Simulation summary

the reaction 4 W(s) + N2H4(g) → 2 W2N(s) + 2 H2(g)
functional: RPBE//rev-vdW-DF2
remark: not checked against measurements
ΔE_rxn (electronic): -0.59 eV
Gibbs reaction energy at 200 °C, all gases at 1 bar each: -1.44 eV
Gibbs reaction energy at 300 °C, all gases at 1 bar each: -1.52 eV
Gibbs reaction energy at 400 °C, all gases at 1 bar each: -1.60 eV

OH-terminated 4H-SiC(0001), one OH per outermost Si atom, ordered monolayer of the aminosilane C16H37NSi (O-H* + R-SiMe2(NMe2) → O-SiMe2R* + HNMe2, R = dodecyl), grafting density 2.04 molecules/nm², 1 per simulation cell
functional: optB88-vdW on rev-vdW-DF2 geometries
remark: not checked against measurements; on the hexagonally stacked one of this polytype's two terraces
SAM formation energy per molecule vs the unfunctionalized surface and gas-phase precursor (negative if exothermic): -1.65 eV

SiH4 adsorbed on Si-terminated TaSi2(10-12) precovered with 9.2 Cl per nm², 1.53 nm² cell
functional: optB88-vdW//rev-vdW-DF2
remark: the same calculation in rev-vdW-DF2 missed its lab check on clean surfaces; the surface itself rearranges; an adsorbed state may be short-lived; the layer has a lower arrangement that the search missed; may include a further rebuilding of the surface; the layer is metastable
binding energy to the surface (negative if bound): -0.28 eV

non-crystalline SiCN hydrogenated to 21 at.% H (cell formula Si46N32C26H28), reaction Si-C + H2 → Si-H + H-C of one molecule with one Si-C bond, product, representative 1.96 Å bond, attacked Si with 3 N + 1 C neighbours, leaving C with 4 Si neighbours at 111°, 122° and 127° to the bond
functional: r2SCAN+rVV10
remark: the glass is a bond-switching model
Bader effective charge of the Si being attacked: 2.96 e
net Bader charge on the departing C: -2.08 e
atoms-in-molecules (AIM) net charge of the molecule's attacking hydrogen: -0.67 e
Bader charge on the transferred H atom: -0.03 e

Ta at the Σ9 (114)[1-10] symmetric tilt grain boundary in fcc Ir, 0.8 solute atoms/nm²
functional: PBEsol
remark: the same calculation in r2SCAN missed its lab check; a lower structure may exist
ΔE_seg of the lowest-energy segregation site vs. the most stable bulk Ir site (negative = favourable): -0.67 eV

N(CH3)2-precovered Mo(110) (3.6 N(CH3)2 per nm²) with adsorbed (CH3)3CNH2, in-plane cell area 1.12 nm²
functional: optB88-vdW//rev-vdW-DF2
remark: the same calculation in rev-vdW-DF2 missed its lab check on clean surfaces; the layer rearranges into a higher form than its reference, and a lower one may exist
binding energy to the surface (negative if bound): -0.34 eV
change in adsorbate binding energy from the clean surface (positive = weakened, negative = strengthened): 1.06 eV

ZrCl4 on the (101) surface of α-cristobalite SiO2 carrying 4.9 Si–H groups per nm², not dissociated, surface concentration 0.61E14 cm-2
functional: rev-vdW-DF2//r2SCAN+rVV10
remark: not checked against measurements
ΔE_ads (negative means binding): -0.27 eV

a-In-Zn-O (cation ratio In:Zn = 2:1), In atom (bonded to 6 O; to 5 O without the defect; 2.61 Å from the defect) at an O vacancy holding two H (charge 0; as two H on metals; the missing O was bonded to 4 In; nearest metals In at 1.7 Å, In at 2.4 Å, In at 2.4 Å, In at 2.8 Å and Zn at 3.7 Å)
functional: HSE06 on r2SCAN geometries
remark: such values missed their lab check, which had only other elements; a learned potential made the glass; includes a lasting rearrangement of the glass
¹¹⁵In quadrupolar coupling constant C_Q: 376 MHz

β-Ga2O3 [C2/m], interstitial oxygen paired with substitutional titanium on the gallium site, charge 0, spin 1/2, on the Ga site with 6 O at a mean 2.00 Å, about C1 symmetry, nucleus: Ga with 4 O at 1.83 to 1.90 Å, 2.38 Å from the atom with the most spin
functional: HSE06
remark: this charge is never the stable one; the isotropic part lacks core polarization
principal value of A(⁶⁹Ga) closest to zero: -33.9 MHz
intermediate-magnitude principal value of the ⁶⁹Ga hyperfine tensor: -34.9 MHz
principal value of A(⁶⁹Ga) with the greatest magnitude: -37.0 MHz

gaseous P(iPr)3, name: triisopropylphosphine
functional: ωB97X-D3(BJ)
charge on the P atom from Hirshfeld population analysis (HPA): 0.10 e
least positive Hirshfeld charge on one isopropyl ligand: -0.04 e
most positive Hirshfeld charge on one isopropyl ligand: -0.03 e

bare InP(110) surface, reaction H2O → OH* + H* (dissociative adsorption), A = 1.47 nm² per surface cell
functional: transition-state theory on r2SCAN+rVV10
remark: this method missed its lab check on barriers
log10 of the rate constant in s⁻¹ from the adsorbed state at 400 °C: 2.8

m-HfO2, substitutional silicon on the hafnium site paired with substitutional silicon on the hafnium site, spin magnetic moments of 1 and 0 μB in charge states +1 and 0, respectively
functional: HISS
remark: the host also self-traps holes; such values missed their lab check
vertical excitation energy from the VBM to the defect level, initial charge state +1: 3.37 eV

aqueous cleavage of the Si-N bond of Si(SiH3)2(NH2)-NHSiH3 (a cluster model of silicon-rich nitride) by F⁻, 3 additional explicit H₂O, etchant at 1 mol L⁻¹, associative reaction path
functional: PBE0-D3(BJ)/SMD//B3LYP-D4
remark: this method missed its lab check; rough, as its top isn't a saddle; ωB97M-V's Si-N barriers are far below those from measured etch rates
Gibbs free energy of activation ΔG‡ at 25 °C for the greatest climb from the reactants or any previously reached minimum: 83.2 kJ/mol
log10 of the Eyring rate constant per bond (s⁻¹) at 25 °C and 1 M etchant: -1.8

glassy GeS2, reaction S-S + HBr → S-Br + H-S of one molecule with one S-S bond, single 2.05 Å S–S bond, a low-TS choice, attacked S linked to 1 S and 1 Ge, leaving S linked to 1 S and 1 Ge at an angle of 101° to the bond
functional: PBE0-D3(BJ) on r2SCAN+rVV10 geometries
remark: barely checked against measurements; a learned potential made the glass; other bonds change too; probably about 0.2 eV too low, to judge by coupled cluster on molecules; the highest of 2 saddles
barrier height ΔE‡ relative to the infinitely separated molecule and glass: 0.75 eV
activation energy relative to the molecule's lowest-energy state next to the bond: 1.26 eV

the reaction CH3CHCHC* → CH2CHCHC* + H* on Mo/Si-terminated tetragonal MoSi2(110)
functional: rev-vdW-DF2
remark: this method missed its lab check
activation energy (Ea) relative to the adsorbed reactant state: 1.13 eV

gaseous TaCl2(NMe2), name: dichloro(dimethylamido)tantalum
functional: binary-encounter-Bethe (BEB) theory on G0W0 levels//ωB97X-D3(BJ)
remark: not checked against measurements; a ground state's spin is unsure; spin-contaminated
total electron impact ionisation cross-section at 8 eV: 0.600 Å²
total electron impact ionisation cross-section at 10 eV: 1.35 Å²
total electron impact ionisation cross-section at 12 eV: 2.20 Å²
total electron impact ionisation cross-section at 15 eV: 4.77 Å²
total electron impact ionisation cross-section at 20 eV: 9.48 Å²
total electron impact ionisation cross-section at 30 eV: 15.7 Å²

layered hexagonal (held flat) AlN with Mg on 8.33% of the cation sites and Ti on 8.33% of the cation sites, clamped to the wurtzite phase's (0001) plane at +1% biaxial strain, one quasi-random Al40Mg4Ti4N48 cell
functional: r2SCAN+rVV10
effective coordination number of nitrogen: 3.9
mean bond distance of N to its bonded neighbours: 1.873 Å

N-doped Pca2₁ Hf0.5Zr0.5O2 with N substituting on 3.12% of the anion sublattice and compensating O vacancies on 1.56% of O sites, film orientation (111), biaxial strain 0%, one Hf16Zr16O61N2 SQS, switching path: uniform, via Pbcm, oxygen through the cation planes
functional: PBEsol
remark: not checked against measurements
polarization switching barrier: 166.3 meV per formula unit
energy of the switched state referenced to the as-built state, dopants staying on the same sites: 16.6 meV per formula unit
half the switched polarization along c: 66.9 μC cm⁻²

bare Si(001)-2×1, band of the Ge-Si stretch of SiH bonded to two Cl and Ge (one mode per cell) at the reacting site after the step SiH2Cl2(g) → SiHCl2* + H* (at neighbouring atoms of two dimers in one row (bare Ge and bare Ge)), in-plane cell area of 2.4 nm²
functional: PBEsol
remark: the product may have lower forms
mean length of the bonds involved in the stretch: 2.368 Å

RhSi [Pnma], dissolved In, rich limits set by the pure elements or spontaneous vacancies, ignoring other compounds
functional: PBEsol on r2SCAN geometries
remark: not checked against measurements
equilibrium interstitial diffusion activation energy Q in the Rh-rich limit, measured from its lowest-energy site: 5.70 eV
equilibrium interstitial diffusion activation energy Q in the Si-rich limit, measured from its lowest-energy site: 4.66 eV

O vacancy near the interface of a-SiO2 on ML MoS2, 8.0 Å into the amorphous SiO2 from interface 1, total charge +1, reaction: Si-H-Si → Si-Si + H on a nearby anion
functional: r2SCAN+rVV10
remark: one path at one site in one model; may include a change elsewhere in the stack; the products have a lower arrangement; only H's modes are counted; not checked against measurements
zero-point vibrational energy (ZPVE) correction to the forward barrier height, with H: -0.070 eV
zero-point energy contribution to the forward reaction barrier for deuterium: -0.050 eV
ZPE(transition state) − ZPE(final state) for hydrogen: -0.163 eV
zero-point correction to the reverse barrier with deuterium: -0.115 eV
ZPE correction to the reaction energy (H): 0.092 eV
zero-point energy correction to the reaction energy, with deuterium: 0.065 eV

HfO2:Sc (Pca2₁, 6.25% cation-site substitution, 1.56% of O sites vacant for charge balance), (111) layer under equibiaxial strain of 0%, one Hf30Sc2O63 special quasi-random cell, domain-wall-free polarization reversal through the tetragonal phase
functional: HSE06 on r2SCAN+rVV10 geometries
remark: not checked against measurements
polarization switching barrier: 63.7 meV per formula unit

hexagonal BN, substitutional beryllium on the boron site paired with a boron antisite on the nitrogen site, at the measured lattice, charge 0, spin 1/2, about Cs symmetry, nucleus: N with 3 B at 1.41 to 1.46 Å, 2.66 Å from the atom with the most spin, mean of 2 alike
functional: DD-PBE0 on HSE06 geometries
remark: the sign means little, as η is near 1
¹⁴N nuclear quadrupole coupling constant: -0.52 MHz

the aqueous cleavage of the Ge-Ge bond of GeH(GeH3)2-GeH3 (a cluster model of germanium) by NH2O⁻, 3 further explicit waters, etchant at 1 mol/L, direct path with no adduct
functional: ωB97M-V/SMD//B3LYP-D4
remark: this method missed its lab check; ωB97M-V's barriers for Ge and SiGe are far above those from measured etch rates
ΔG‡ component at 25 °C from the electronic energy in vacuum: 84.9 kJ/mol
continuum solvation contribution to the Gibbs energy of activation at 25 °C: -1.9 kJ/mol
contribution of the zero-point energy change to the free energy of activation at 25 °C: -9.5 kJ/mol
thermal enthalpy contribution to the Gibbs free energy of activation at 25 °C: 2.0 kJ/mol
entropy term (-TΔS) of the free energy barrier at 25 °C: 49.8 kJ/mol